Calculated properties

r²SCAN run on Sc₅N₄ (C2/m, No. 12) finished: ρ = 4.05 g/cc, signed distance to the hull of all other phases (positive above) = 11 meV/atom, cohesive energy Ec = 6.31 eV/atom, DOS at the Fermi level = 0.27 per eV per atom